Computed values

Task: estimate the PBEsol result for BaPbTe2 (R3m).
Answer: calculated minimum direct energy gap 1.283 eV

Q: What does RS-DDH give for Ne (Pm-3n)?
A: The calculated minimum direct energy gap is 20.87 eV.
When Ne (fcc, Fm-3m) is measured, the band gap is 21.69 eV.

Task: estimate the LDA result for Zn6SSe5 (P3m1).
Answer: calculated minimum direct energy gap 1.122 eV

Task: estimate the RS-DDH result for BaCd2Pb3S6 (C2/m).
Answer: calculated minimum direct energy gap 1.712 eV

Q: What does HSE06 give for CaMg5Sb4 (P-3m1) (at the lattice parameters of CaMg5As4)?
A: The calculated minimum direct energy gap is 2.138 eV.

Task: estimate the M06-HF result for ordered ZnS0.625Te0.375 (P3m1).
Answer: calculated minimum direct energy gap 6.342 eV

Q: What does r²SCAN0 give for Ba3In4O9 (R3)?
A: The calculated minimum direct energy gap is 4.225 eV.

Task: estimate the HSE06+D3(BJ) result for ordered In0.125Ga0.875Se0.75S0.25 (P3m1) (uniaxial strain ∥ [11-20]: -1%).
Answer: calculated minimum direct energy gap 1.861 eV, strain energy 0.721 meV/atom and stress along the uniaxial loading direction (positive for tension) -0.992 GPa

Task: estimate the PBEsol result for ordered Cd0.5Zn0.5Se0.5Te0.5 (Pmm2) ((001) plane strained biaxially by +3%).
Answer: calculated minimum direct energy gap 0.535 eV

Task: estimate the r²SCAN+rVV10 result for BaSrCdF6 (Imm2).
Answer: calculated minimum direct energy gap 5.463 eV

Q: What does HSE06 give for ordered BaSe0.8Te0.2 (I4/m)?
A: The calculated minimum direct energy gap is 2.758 eV, the hole effective mass (harmonic mean over directions) is 0.482 m₀, the arithmetic mean of the Voigt and Reuss shear moduli is 21.35 GPa, the polycrystalline Young's modulus (Hill) is 53.49 GPa, the elastic constant C11 is 74.83 GPa and the elastic constant C12 is 20.31 GPa.

Q: What does DD-r²SCANH give for Ti3Si4C7 (R3m) ((10-10) plane strained biaxially by -2%)?
A: The calculated minimum direct energy gap is 1.792 eV.

Task: estimate the HSEsol result for CaPtSe6 (P-1).
Answer: calculated minimum direct energy gap 1.231 eV

Q: What does HSE06 give for Be2Al2Si2P5N (P1) (uniaxial strain ∥ [100]: -3.6%)?
A: The calculated minimum direct energy gap is 1.525 eV.

Q: What does HSE06 give for CsCl-type CaTe?
A: The calculated minimum direct energy gap is 0.400 eV.

Q: What does r²SCAN+D3(BJ) give for rhombohedral As2Te3 (uniaxial strain ∥ [0001]: -3%) (remark: doubtful: the gap is so narrow that the bands may be crossed or inverted)?
A: The calculated minimum direct energy gap is 0.136 eV.
Measurements on unstrained As2Te3 (C2/m) find a band gap of 1.0 eV (298 K).